C-Si bond scission in adsorbed SiC to give C* + Si* on Al/Co-terminated CoAl(110) by rev-vdW-DF2 -> C–Si distance in the transition state, breaking bond 2.39 angstrom, rigid-slab imaginary frequency at the first-order saddle point, given as a positive number 139 cm-1, net Bader charge on the adsorbate in the activated complex -0.95 e, ZPVE correction to the forward barrier height -0.03 eV
the gas-phase dissociative ionization e⁻ + NiO2 → NiO⁺ + O + 2 e⁻ by B2GP-PLYP-D3(BJ)//ωB97X-D3(BJ) (remark: not checked against measurements; a ground state's spin is unsure) -> thermodynamic threshold energy at 0 K 11.59 eV
amorphous Ga-Zn oxide (Ga:Zn = 1:1), O atom (bonded to 4 Zn; 3.29 Å from the defect) at an O vacancy holding one H (charge -1; as H on metal; the missing O was bonded to 2 Ga and 2 Zn; nearest metals Zn at 1.9 Å, Ga at 2.1 Å, Ga at 2.1 Å, Zn at 2.2 Å and Zn at 3.2 Å) by LAK on r2SCAN geometries (remark: such values missed their lab check; a learned potential made the glass; metals trap two of the electrons, and in HSE06 such forms are almost never as stable as charge +1) -> oxygen-17 quadrupolar coupling C_Q -1.46 MHz
the gas-phase dissociative electron attachment e⁻ + SnCl2(NMe2)2 → SnCl2(NMe2)⁻ + NMe2 by ωB97M-V//ωB97X-D3(BJ) (remark: not checked against measurements) -> thermodynamic threshold energy at 0 K -0.99 eV
the gas-phase ion-pair formation e⁻ + Ti(NHMe)4 → Ti(NHMe)3⁺ + NHMe⁻ + e⁻ by ωB97M-V//ωB97X-D3(BJ) (remark: not checked against measurements) -> thermodynamic threshold energy at 0 K 8.91 eV
iPrOH adsorbed on bare monoclinic WO3(001), coverage 0.92 per nm², intact by HSE06-D3//r2SCAN+rVV10 (remark: distant slab atoms move, so it may depend on the cell's size) -> electronic adsorption energy ΔE<sub>ads</sub>, exothermic negative -1.29 eV
gas-phase ion-pair formation e⁻ + Ir(hfac)(C2H4) → Ir(hfac)⁻ + C2H4⁺ + e⁻, hfac: hexafluoroacetylacetonato by PBE0-D3(BJ)//ωB97X-D3(BJ) (remark: not checked against measurements) -> thermodynamic threshold energy at 0 K 11.00 eV
pristine RuAl (110) facet, Cl atom (bonded to Si, and to Ru of the surface; one of 2 alike) of intact adsorbed SiMe2Cl2, coverage 1.00 per nm² by RPBE ΔSCF on r2SCAN+rVV10 geometries (remark: not checked against measurements; at best metastable, as a reacted form is lower) -> core-level Cl 2p3/2 binding-energy shift (relative to Cl bonded to Si in gaseous SiMe2Cl2, after adding the adsorbate-free surface's work function) -0.76 eV
Co_3 cluster on α-cristobalite SiO<sub>2</sub>(101) with 4.9 Si-CH<sub>3</sub> groups per nm², lowest form found, unreacted with the surface by PBEsol (remark: the same calculation in r2SCAN+rVV10 missed its lab check; an atom lies within the surface; rests on an intact structure that is metastable against reacting with the surface; the flat form isn't level) -> −E<sub>form</sub> per atom of the adsorbed cluster, relative to isolated adatoms (positive = stable) 2.05 eV, energy cost of splitting off one atom as an isolated adatom 3.10 eV, formation energy per atom relative to the bulk metal 3.31 eV, E<sub>bind</sub> per atom, free-atom reference (positive = stable) 2.51 eV
pristine W(110), reaction MoCl5 → MoCl4* + Cl* at a full inhibitor layer of benzaldehyde (bound by benzaldehyde → C7H5O* + ½ H2; 2.0 per nm²), 1.48 nm² cell by r2SCAN+rVV10 (remark: an unconfirmed saddle; other bonds change too; the inhibitors move aside, over an unknown barrier) -> Bader charge on the reacting Mo atom in the transition state 1.28 e, Bader charge on the reacting Cl atom in the transition state -0.61 e
pristine Ru(0001), reaction [C6H5N]H* + HfCp(NMe2)3 → [C6H5N]Hf(C5H5)(NMe2)2* + HNMe2 (HfCp(NMe2)3 = (cyclopentadienyl)tris(dimethylamido)hafnium) at a full inhibitor layer of aniline (bound by aniline → C6H6N* + ½ H2; 1.9 per nm²), 1.57 nm² cell by rev-vdW-DF2//r2SCAN+rVV10 (remark: not checked against measurements) -> apparent barrier (transition state vs. separated reactants) -0.12 eV, ΔE‡ (from the adsorbed state) 0.82 eV, E(adsorbed products) − E(separated reactants) -0.62 eV, overall energy change of reaction from isolated reactants to isolated products -0.58 eV
a-InGaZnO<sub>4</sub> (cooling rate 270 K/ps), O atom (neighbours Ga at 1.87 Å (which has 4 O), Ga at 1.88 Å (4 O), Zn at 2.01 Å (3 O); 2.83 Å from the defect) at an O vacancy (charge +1; the missing O was bonded to 1 In and 3 Zn; nearest metals In at 1.6 Å, Zn at 1.9 Å, Zn at 2.3 Å, Zn at 2.4 Å and Ga at 3.6 Å) by LAK on r2SCAN geometries (remark: a learned potential made the glass; this form is never the stable one in HSE06) -> N<sub>s</sub>↑ − N<sub>s</sub>↓ in the atom's PAW sphere 0.005 electrons, p component of the local spin magnetization in the PAW sphere 0.067 electrons
the gas-phase reaction CH3CH2CHCH2 → CH3CHCHCH2 + H by r2SCAN+rVV10//PBE0-D3(BJ) (remark: not checked against measurements) -> enthalpy of reaction at 298 K 321.5 kJ/mol
pristine Mo(110), reaction H2 → H* + H*, 1.12 nm² cell, gas at 10 Pa by transition-state theory on optB88-vdW//r2SCAN+rVV10 (remark: r2SCAN+rVV10 missed its lab check on barriers) -> log10(k/s⁻¹) from the adsorbed state at 250 °C 12.7, log10 of the back-reaction rate constant in s⁻¹ at 250 °C 4.1, log10 of the reaction probability per surface collision at 250 °C 0.0
B in place of one Cu atom 1.8 Å below the Cu(100) surface by r2SCAN+rVV10 on rescaled rev-vdW-DF2 geometries (remark: the same calculation in rev-vdW-DF2 missed its lab check on pure metals) -> substitution energy of B for Cu (B referenced to gas-phase BH<sub>3</sub> minus 3/2 H<sub>2</sub>, Cu to solid Cu) 0.55 eV, solute segregation energy (zero at the corresponding site 5.4 Å deep, negative where this site is more stable) -0.23 eV
second transition structure along the aqueous pathway for NH<sub>3</sub>-facilitated Si–N scission by water in silicon nitride modeled as a Si(NHSiH<sub>3</sub>)<sub>2</sub>F-NHSiH<sub>3</sub> cluster, 3 further explicit waters, etchant at 1 mol/L, associative path; at this point: H transfer by B3LYP-D4/C-PCM -> interatomic distance r(Si-N) for the bond to the departing group 1.828 angstrom, unsigned wavenumber of the imaginary mode 988 cm-1
amorphous In-Ga-O with In:Ga = 3:1, O atom (neighbours In at 2.17 Å (which has 4 O), In at 2.20 Å (6 O), In at 2.21 Å (5 O), In at 2.42 Å (5 O); 2.63 Å from the defect) at an O vacancy (charge 0; the missing O was bonded to 3 In; nearest metals In at 1.8 Å, In at 2.2 Å, In at 2.3 Å, In at 2.8 Å and Ga at 3.8 Å), 1 eV broadening, energy scale calibrated to ZnO's measured peak by r2SCAN with half a core hole (remark: such values missed their lab check; a learned potential made the glass) -> O K-edge onset energy (σ = 0.25 Mb) 530.57 eV, O K-edge absorption centroid position in the 528–548 eV window 537.70 eV, X-ray absorption peak energy E<sub>p</sub> (O K edge, 1st of 4 peaks) 532.9 eV, position of the 2nd of 4 oxygen K-edge absorption peaks 534.8 eV, O K-edge XANES peak position (peak 3 of 4) 538.0 eV, O K-edge XAS peak position (4th of 4 peaks) 544.3 eV
germanium (Ge), nitrogen–vacancy pair, net spin 1 μB at charge 0 and 0 μB at charge -1 by HSE06 (remark: the spin is unsure; depends on the cell's size; from an extrapolated curve; such barriers missed their lab check, and real ones can be far lower) -> hole capture barrier E<sub>b</sub> (classical, CCD, initial charge state q = -1) 0.02 eV
amorphous In-Ga oxide (In:Ga = 1:2), O atom (bonded to 3 Ga; 2.46 Å from the defect) at an O vacancy (charge 0; the missing O was bonded to 2 In and 2 Ga; nearest metals Ga at 1.8 Å, In at 1.8 Å, Ga at 2.2 Å, In at 2.8 Å and Ga at 3.5 Å) by r2SCAN (remark: such values missed their lab check; a learned potential made the glass; includes a lasting rearrangement of the glass) -> oxygen-17 quadrupolar coupling C_Q 3.38 MHz, electric field gradient asymmetry parameter 0.13
elementary step CH<sub>3</sub>* + * → CH<sub>2</sub>* + H* on Ir(111) by optB88-vdW//rev-vdW-DF2 (remark: the same calculation in rev-vdW-DF2 missed its lab check) -> E<sub>TS</sub> − E<sub>IS</sub>, with the adsorbed reactant as initial state 0.43 eV
amorphous In-Ga-O with In:Ga = 1:1, Ga atom (neighbours O at 1.87, 1.90, 1.94 and 1.99 Å; H at 1.69 Å; nearest metal In at 3.10 Å; 1.69 Å from the defect) at interstitial H (charge -1; as H on metal; nearest metals Ga at 1.7 Å, In at 2.0 Å, In at 2.7 Å, Ga at 3.0 Å and In at 3.6 Å) by r2SCAN (remark: not checked against measurements; a learned potential made the glass; usually not the lowest form at this charge; without the cell's charged background, about 0.2 eV higher per unit of positive charge; with the core hole its sign may differ) -> initial-state contribution to the Ga 1s binding energy shift from the average over Ga atoms in the defect-free film -0.35 eV, initial-state contribution to the Ga 1s binding energy shift, referenced to the same atom with no defect present -0.50 eV
gas-phase dissociative electron attachment e⁻ + ZrCl2(NEtMe) → ZrCl(NEtMe)⁻ + Cl by ωB97M-V//ωB97X-D3(BJ) (remark: not checked against measurements) -> thermodynamic threshold energy at 0 K 4.56 eV
Al(C2H5)2Cp adsorbed on Al/Ni-terminated NiAl(110) by rev-vdW-DF2 (remark: some starts fell apart, so it may be short-lived) -> minimum bond length from adsorbed-species aluminum to surface nickel 2.59 angstrom, shortest Al_ads–Al_surf distance 2.72 angstrom, minimum bond length from adsorbed-species carbon to surface nickel 2.09 angstrom, minimum bond length from adsorbed-species carbon to surface aluminum 2.16 angstrom, max. Al-C bond length (adsorbate) 2.37 angstrom, maximum C-C bond length within the adsorbate 1.54 angstrom
a-Ga<sub>2</sub>O<sub>3</sub>, 12 non-hydroxyl O atoms (those within 4 Å of the defect) at interstitial H (charge -1; as a hydroxyl; nearest metals Ga at 2.3 Å, Ga at 2.5 Å, Ga at 2.6 Å, Ga at 2.9 Å and Ga at 3.2 Å) by r2SCAN (remark: not checked against measurements; a learned potential made the glass; metals trap two of the electrons, and in HSE06 such forms are almost never as stable as charge +1; includes a lasting rearrangement of the glass; without the cell's charged background, about 0.2 eV higher per unit of positive charge) -> initial-state contribution to the mean oxygen 1s binding-energy shift from the same atoms in the absence of the defect -0.16 eV